First-principles data

compound	space group	system	method	remark	result
amorphous 1:3:2 indium-gallium-zinc oxide	-	Ga atom (neighbours O at 1.83, 1.93, 1.95 and 2.01 Å; H at 1.81 Å; nearest metal Zn at 2.89 Å; 1.81 Å from the defect) at an O vacancy holding two H (charge +2; as one H on metal and a hydroxyl; the missing O was bonded to 2 In and 1 Ga; nearest metals Ga at 1.9 Å, In at 2.1 Å, In at 2.2 Å, Ga at 3.2 Å and Ga at 3.2 Å)	HSE06 ΔSCF on r²SCAN geometries	not checked against measurements; a learned potential made the glass; without the cell's charged background, about 0.2 eV higher per unit of positive charge	Ga 2p binding energy relative to the average for gallium in the defect-free film 0.90 eV
single Br dopant replacing a host atom 3.0 Å under the Mo(100) surface	-	-	rev-vdW-DF2	-	height h of Br above the top atoms of the bare surface -3.25 angstrom; displacement Δr of Br from its nominal lattice site 0.23 angstrom; shortest d(Br–Mo) 2.61 angstrom; q_Bader(Br) -0.62 e; maximum displacement of the host atoms 0.37 angstrom
chlorinated monoclinic HfO2(-111), with 9.2 Cl per nm²	-	reaction Hf* + Cl* + iPrOH(g) → Hf(OiPr)* + HCl(g) at a top Hf atom (originally bonded to 4 O and 3 Cl), 1.31 nm² cell	ωB97M-V//r²SCAN+rVV10	not checked against measurements; a state may be metastable; includes the strain of a crowded layer; may include a rearrangement of the surface	ligand-uptake reaction energy -0.34 eV
rutile germania	No. 136	substitutional Hf impurity at the Ge site (Hf_{Ge}), neutral	PBEsol	-	on-site IFC of Hf (softest axis) 18.1 eV/Å²; intermediate principal value of the onsite force-constant tensor Φii of the hafnium atom 27.1 eV/Å²; largest eigenvalue of the on-site force-constant matrix of Hf 36.4 eV/Å²
clean copper (111) surface	-	HfI4 adsorbed on a full inhibitor layer of 3-hexyne (bound by hexyne → C6H9* + ½ H2; 2.7 per nm²), 1.48 nm² cell	rev-vdW-DF2//r²SCAN+rVV10	not checked against measurements; the inhibitors move aside, over an unknown barrier	E_ads of the molecule (negative = bound) -1.05 eV
GaN	P63mc	Mn on Ga's site at the threading screw (c-type) dislocation, Burgers vector [0001], line along [0001], lowest core structure found, one defect per 10.4 Å of line	dielectric-dependent r²SCAN hybrid on r²SCAN geometries	the same calculation in r2SCAN missed its lab check in Si	binding energy to the dislocation (positive = attractive) for a mid-gap Fermi level, charge state +1 at the core and 0 in the bulk 1.69 eV
YPdGa	No. 62	r2SCAN structure, axes b < a < c	PBEsol	-	product of bulk resistivity and electron mean free path for current along a, with constant mean free path 12.6 ×10⁻¹⁶ Ω m²; resistivity–mean free path product for transport along b, constant-λ approximation 13.4 ×10⁻¹⁶ Ω m²; ρλ along the c axis at constant λ 23.6 ×10⁻¹⁶ Ω m²; ratio λ/⟨σ⟩ of mean free path to direction-averaged conductivity (constant λ) 15.3 ×10⁻¹⁶ Ω m²
otherwise clean Si(001)-2×1, calculated in a cell of four dimers	-	reaction Cl* + H* → HCl(g) (recombinative desorption) at neighbouring atoms of two dimers in one row (Si-Cl and Si-H), 1.18 nm² cell	rev-vdW-DF2//r²SCAN+rVV10	r2SCAN+rVV10 missed its lab check on barriers; no saddle was found	energy barrier 2.35 eV
rutile TiO2 codoped with 1 Al_Ti and 1 Sb_Ti per 8 f.u.	-	lowest arrangement found, stress-free, space group Cm, the ideal rutile cell's axes a ≤ b	PBEsol	not checked against measurements; functionals disagree on whether it's polar; the cell is polar, so this may be a frozen ferroelectric's response; undoped rutile TiO2 comes out much too soft; includes local shifts around the defects	P_ion (formal charges) 6.4 μC/cm2
the gas-phase dissociative ionization e⁻ + Mo(O2CH)2 → Mo(O2CH) + O2CH⁺ (rearranged) + 2 e⁻	-	-	CCSD(T)//ωB97X-D3(BJ)	not checked against measurements	Eth (thermochemical, 0 K) 13.10 eV
non-crystalline SiO2 with 4.1 surface OH groups per square nanometer	-	bis(ethylcyclopentadienyl)ruthenium adsorbed on a full inhibitor layer of HCOOH (bound by HCOOH + OH* → CHO2* + H2O; 4.1 per nm²), less one molecule per cell,, 1.45 nm² cell	transition-state theory on ωB97M-V//r²SCAN+rVV10	not checked against measurements; one patch of a glass that a learned potential made; the slab has a lower form; with estimated vibrations	Arrhenius activation energy for molecular desorption (250 °C) 0.84 eV; log10 of the rate coefficient for molecular desorption in s⁻¹ at 150 °C 8.2; log10 of the rate coefficient for molecular desorption in s⁻¹ at 250 °C 10.2; log10 of the rate coefficient for molecular desorption in s⁻¹ at 350 °C 11.5
amorphous InGaZnO4 (cooled at 3 K/ps)	-	O atom (bonded to 2 In and 1 Ga; to 2 In, 1 Ga and 1 Zn without the defect; 3.49 Å from the defect) at interstitial H (charge -1; as a hydroxyl; nearest metals Ga at 2.6 Å, Ga at 2.6 Å, Zn at 3.1 Å, Zn at 3.1 Å and Zn at 3.2 Å)	r2SCAN	not checked against measurements; a learned potential made the glass; metals trap two of the electrons, and in HSE06 such forms are almost never as stable as charge +1; includes a lasting rearrangement of the glass; without the cell's charged background, about 0.2 eV higher per unit of positive charge; with the core hole its sign may differ	ΔEB(O 1s, initial state) with respect to the pristine-film O average 0.23 eV; O 1s binding energy shift in the initial-state approximation, relative to the same atom without the defect 0.01 eV
perovskite SrTiO3 with 2 Ga for Ti and 1 O vacancy in 4 formula units	-	lowest arrangement found, stress-free, space group Amm2	r²SCAN+rVV10	not checked against measurements	O-projected weight of the valence band edge 0.97; Ti contribution to the conduction band minimum 0.85; O contribution to the conduction band minimum 0.12
P-doped amorphous SiO2 (PSG) with eight Si atoms for every P atom (simulation cell Si32P4O74)	-	reaction P=O + NH3 → P(NH2)-OH of one molecule with one P=O bond, at one 1.46 Å bond picked as typical, with the attacked P bonded to O at 1.46, O at 1.55, O at 1.57 and O at 1.58 Å, and the double bond's O to 1 P	r²SCAN+rVV10	this method missed its lab check on reaction energies; the glass is a bond-switching model	reaction free energy ΔG (T = 25 °C, p = 1 bar for each gas) 1.32 eV; reaction free energy ΔG (T = 400 °C, p = 1 bar for each gas) 1.97 eV; reaction free energy ΔG (T = 900 °C, p = 1 bar for each gas) 2.79 eV
amorphous Si3N4 film surface with NH2 and NH site densities of 4.3 and 4.3 nm⁻², respectively	-	reaction N-H* + Si(nPr)Cl3 → N-Si(nPr)Cl2* + HCl (Si(nPr)Cl3 = trichloro(propyl)silane), 1.16 nm² cell	optB88-vdW//r²SCAN+rVV10	not checked against measurements; its edge-sharing tetrahedra may be unusually reactive; one patch of a glass that a learned potential made; the slab has a lower form	reaction energy before product desorption, relative to the separated reactants -0.48 eV; ΔEr for non-interacting reactants going to non-interacting products -0.17 eV; desorption energy E_des of the gas-phase product 0.32 eV
carbon (C)	No. 227	substitutional Al on the C site at the (111) intrinsic stacking fault, charge -1	r²SCAN (VASP)	-	Bader charge of Al at the site nearest the fault plane 2.3 e; d_min(Al–C) at the site closest to the fault plane 1.780 angstrom; off-site shift Δr(Al) at the site closest to the fault 0.01 angstrom; aluminum Bader net charge away from the fault (bulk-like site) 2.3 e; d_min(Al–C) far from the fault 1.770 angstrom; off-center displacement of Al far from the fault 0.00 angstrom
reaction Ti(N(CH3)2)2(Cp)* → Ti(N(CH3)2)(Cp)* + N(CH3)2* on Si-terminated C49-TiSi2(021) (axes a < c < b)	-	-	r²SCAN+rVV10//rev-vdW-DF2	this method puts whole depositions too far uphill	surface reaction energy ΔE, each adsorbate in its own cell -0.89 eV
homogeneous gas reaction in which Mo(CO)5 oxidatively adds SiH4 to afford MoH(SiH3)(CO)5	-	-	ωB97M-V//ωB97X-D3(BJ)	this method missed its lab check on transition metals' reaction enthalpies; a species has a lower, rearranged form	ΔHr(T = 298 K) -30.6 kJ/mol; free enthalpy of reaction ΔrG at 100 °C and 1 bar 17.9 kJ/mol; free enthalpy of reaction ΔrG at 200 °C and 1 bar 31.0 kJ/mol; free enthalpy of reaction ΔrG at 300 °C and 1 bar 44.0 kJ/mol; free enthalpy of reaction ΔrG at 400 °C and 1 bar 56.7 kJ/mol
amorphous oxide of In and Zn in the atomic ratio 1:1	-	H atom (neighbours Zn at 1.82 Å (which has 4 O), Zn at 1.82 Å (4 O); nearest O at 2.35 and 2.65 Å) at interstitial H (charge 0; as H on metal; nearest metals Zn at 1.8 Å, Zn at 1.8 Å, Zn at 2.9 Å, Zn at 3.1 Å and In at 3.6 Å)	HSE06 on r²SCAN geometries	a learned potential made the glass; this form is never the stable one in HSE06	s-orbital spin population in the atom's PAW sphere 0.223 electrons
isolated neutral Fe–Ta diatomic system	-	lowest electronic state found, head-on collision, by centre-of-mass energy	scalar-relativistic CCSD(T)	not checked against measurements	apsis of the collision at 300 eV 0.837 angstrom
aqueous-phase peroxyacetic acid oxidation of the Ge-H bond in a Ge(SiH3)2(OH)-H cluster representing SiGe	-	3 further explicit waters, etchant at 1 mol/L, one-step oxidation	ωB97M-V/SMD//B3LYP-D4	this method missed its lab check; the change with temperature is unreliable; B3LYP-D4 and ωB97M-V disagree, so the saddle may be misplaced; probably too high, as this functional overestimates saddles with a long O-O bond; ωB97M-V's barriers for Ge and SiGe are far above those from measured etch rates	maximum Gibbs energy rise from the reactants or any minimum to a later transition state at 80 °C 136.3 kJ/mol; log10 of the pseudo-first-order Eyring rate constant per bond in s⁻¹ at 80 °C and 1 mol/L etchant -7.3
coherent epitaxial Rh film on Pt(110)	-	3 monolayers	r²SCAN+rVV10	the slab's magnetism may be an artefact	Φ 4.62 eV; nearest-neighbor distance from the first layer to substrate Pt 2.70 angstrom; atoms-in-molecules (AIM) charge per atom of the first layer 0.15 e; unsigned Hirshfeld spin moment per atom in the outermost layer 1.12 μ_B; d-band center (εd) of the topmost layer relative to EF -1.84 eV
electron-impact cracking of BCl(OH)2 gas to B(OH)2⁺ + Cl + 2e⁻	-	-	CCSD(T)//ωB97X-D3(BJ)	not checked against measurements	Eth (thermochemical, 0 K) 12.00 eV
0.25 ML O(hcp)/Ru(0001)-(2×2)	-	N atom (bonded to 2 C and Ti, and to Ru of the surface; one of 2 alike) of intact adsorbed Ti(NMe2)4, coverage 0.99 per nm²	PBEsol ΔSCF on r²SCAN+rVV10 geometries	its lab check passed, but had no case like this	N 1s binding energy (referenced to the Fermi level, calibrated to one measured line) 398.22 eV